Mg<sub>2</sub>Ir<sub>5</sub>B<sub>2</sub>As [P4/mbm] by r²SCAN => unscreened plasma energy of free electrons 4.22 eV, least unscreened plasma energy over polarisations 3.06 eV, sunlight absorbed by an opaque piece 46 %, daylight through a 10 nm film 25 %, mean interband ε2 from 800 to 2500 nm 23
LiOsF<sub>6</sub> [R-3] by r²SCAN => mean spins with what they induce (Os) 3 μB
La<sub>4</sub>ON<sub>2</sub> [R-3m] by r2SCAN+rVV10 => log moment slope with log volume 6.60, hydrostatic bulk modulus 59.7 GPa
K<sub>3</sub>Ba<sub>2</sub>PaS<sub>6</sub> [C2/m] by r2SCAN+rVV10 => elastic constant (C11) 71.3 GPa, elastic constant (C12) 25.1 GPa, elastic constant (C13) 19.7 GPa, elastic constant (C22) 69.1 GPa, elastic constant (C23) 17.5 GPa, elastic constant (C33) 45.3 GPa
NiAl2O4 [Cm] by r2SCAN+U => shear modulus 110 GPa, Young's modulus 283 GPa, Poisson ratio 0.29, density 4.49 g/cm³, hydrostatic bulk modulus 221 GPa, universal anisotropy index 0.48 [observed: NiAl2O4 (cubic, Fd-3m): density 4.45 g/cm³ (theoretical density)]
KNaMg2Cl6 [C2/c] by HSE06 => calculated least direct gap 6.08 eV, calculated band gap with spin-orbit coupling 6.06 eV
Mg4IrIn [C2/c] by r²SCAN => mean Bader charge (Mg) 1.43 e, mean Bader charge (Ir) -3.06 e, mean Bader charge (In) -2.66 e
EuMnBi2 [I4/mmm], 151Eu Mössbauer spectrum by r2SCAN+rVV10 => isomer shift against EuF3 (Eu) -11.1 mm/s, quadrupole coupling (Eu) 1.25 mm/s, field gradient Vzz (Eu) 0.99 ×10²¹ V/m², field gradient's asymmetry (Eu) 0.10
Hf<sub>2</sub>Ni<sub>2</sub>Pd [P4/mbm] by r²SCAN => interband ε2 (3 eV) 13, interband ε2 (5 eV) 9.6
BaOs(PO4)2 [C2/m] by r²SCAN => electrons per atom (filled shells, Ba 5p) 6.0, band centre from the valence band top (filled shells, Ba 5p) -12.32 eV, electrons per atom (filled shells, Os 5d) 5.6, band centre from the valence band top (filled shells, Os 5d) -3.69 eV, electrons per atom (filled shells, P 3p) 1.0, band centre from the valence band top (filled shells, P 3p) -7.19 eV
Mn2Pt3Zn [P4/mmm] by r²SCAN => states at the Fermi level per eV per atom of its element (Mn 3d) 0.14, states at the Fermi level per eV per atom of its element (Pt 5d) 0.096, states at the Fermi level per eV per atom of its element (Zn 3d) 0.006
Mg<sub>2</sub>HfTiN<sub>4</sub> [P2/m] by r²SCAN => shear modulus 156 GPa, Young's modulus 373 GPa, Poisson ratio 0.20, density 6.54 g/cm³, hydrostatic bulk modulus 205 GPa, universal anisotropy index 0.41
Cu<sub>3</sub>WO<sub>6</sub> [Pa-3] by r2SCAN+U => largest spin moment within a sphere 0.68 μB, best other order less best altermagnet -2.7 meV per magnetic atom
Cr<sub>2</sub>Ti<sub>5</sub>O<sub>13</sub> [P-1] by r2SCAN+U => energy above hull 28 meV/atom, density 4.43 g/cm³
Ti<sub>2</sub>TaCu [P4/mmm] by r²SCAN => electrons per atom (filled shells, Ti 3d) 2.9, band centre from the Fermi level (filled shells, Ti 3d) -1.67 eV, electrons per atom (filled shells, Ta 5d) 4.1, band centre from the Fermi level (filled shells, Ta 5d) -2.07 eV, electrons per atom (filled shells, Cu 3d) 9.6, band centre from the Fermi level (filled shells, Cu 3d) -3.64 eV
Sr<sub>2</sub>CuGa<sub>7</sub> [P-4m2] by r²SCAN => unscreened plasma energy of free electrons 4.76 eV, least unscreened plasma energy over polarisations 3.10 eV, lowest plasmon 13.01 eV, sunlight absorbed by an opaque piece 39 %, daylight through a 10 nm film 17 %, width of hyperbolic range 0.00 eV
ZrCu<sub>4</sub>Al<sub>2</sub> [P2<sub>1</sub>/m] by r²SCAN => interband ε2 (3 eV) 15, interband ε2 (5 eV) 8.8
Ho<sub>2</sub>Cu<sub>2</sub>In [P4/mbm] by r²SCAN => resistivity times mean free path along worst axis 17.9 ×10⁻¹⁶ Ω m²
dihafnium sulfide [P-3m1] by r²SCAN => mean Bader basin volume (Hf) 19.0 Å³, mean Bader basin volume (S) 19.9 Å³
LaAg<sub>3</sub>F<sub>6</sub> [P2<sub>1</sub>/c] by r²SCAN => distance to the next valence band 0.00 eV
Y<sub>3</sub>Ir<sub>2</sub>In<sub>3</sub> [P-62m] by r²SCAN => states at Fermi level with spin-orbit coupling 0.54 per eV per atom
Cs4PoO4 [P-1] by r2SCAN+rVV10 => hole mass (at 12° from [1−1−1]) 11 m_e, hole mass (at 10° from [1−11]) 22 m_e
Na4AuSn [Fmmm] by r²SCAN => permittivity at 633 nm (ε1) 2.1, permittivity at 633 nm (ε2) 11
Zr<sub>2</sub>TiNbN [P4/mmm] by r²SCAN => electrons per atom (filled shells, N 2p) 4.1, band centre from the Fermi level (filled shells, N 2p) -4.80 eV